Simulation summary

Calculations on Na3MoCl6 (P-31c, no. 163) with DD-RSH-CAM yield a calculated width of the largest electronic gap close to EF of 6.476 eV, a calculated energy gap between occupied and unoccupied states of 6.476 eV and a maximum site-projected spin moment of 2.397 μB.
Calculations on a (11-20)-oriented surface of CsAuF6 (R-3m, no. 166) (film 12.1 angstroms in thickness) with HSE12 (remark: doubtful: it includes the strain energy of another functional's geometry) yield an E_surf of 0.07 J/m².
With N12, we obtain for neutral H_{i} in LaCuGa (P31m, no. 157) (calculated in a cell of 27 atoms) a density of electronic states g(E) within roughly 0.4 eV on either side of the Fermi level of 0.595 states/eV per atom.
With LDA, we obtain for a (10-10)-oriented surface of LaAgAl4Ge2 (R-3m, no. 166) (film 4.9 angstroms in thickness) a density of electronic states g(E) within roughly 0.2 eV on either side of the Fermi level of 0.609 states/eV per atom.
With SevenNet-0 (machine-learned potential), we obtain for NaAgTe2O7 (Imma, no. 74) a ΔEf of -1.01 eV/atom.
Calculations on Hf_{Ta} in ScTaFe4 (F-43m, no. 216) (site fraction 1/4) with r2SCAN yield a density of electronic states g(E) within roughly 0.4 eV on either side of the Fermi level of 0.504 states/eV per atom, a spin polarization around the Fermi energy of 7.39 % and a maximum site-projected spin moment of 2.462 μB.
Calculations on Mg_{Ta} in A15 Ta3Sn (site fraction 1/24) with r2SCAN+SOC yield a density of electronic states g(E) within roughly 0.4 eV on either side of the Fermi level of 0.804 states/eV per atom.
With HSE06, we obtain for a (10-11)-oriented surface of ThCd2 (P6/mmm, no. 191) (film 15.9 angstroms in thickness) (remark: doubtful) a density of electronic states g(E) within roughly 0.2 eV on either side of the Fermi level of 0.527 states/eV per atom.
Calculations on La2CoSiGe (Cm, no. 8) with r2SCAN yield a ΔEf of -0.66 eV/atom.
Calculations on K_{Ba} (14-fold site) in Ba4SrInAl5 (P-6m2, no. 187) (site fraction 1/12) with PBEsol yield a density of electronic states g(E) within roughly 0.4 eV on either side of the Fermi level of 0.657 states/eV per atom.
Calculations on neutral Fe_{Ni} (site 2 of 3) in FeNi5B6 (Amm2, no. 38) (calculated in a cell of 36 atoms) with r2SCAN yield a density of electronic states g(E) within roughly 0.4 eV on either side of the Fermi level of 0.308 states/eV per atom, a spin polarization around the Fermi energy of -7.22 %, a total spin moment per cell of 6.553 μB and a maximum site-projected spin moment of 1.703 μB.
Calculations on CaCoO2 (Cmmm, no. 65) with r2SCAN+rVV10 yield a magnetization M of 0.75 Bohr magnetons per atom.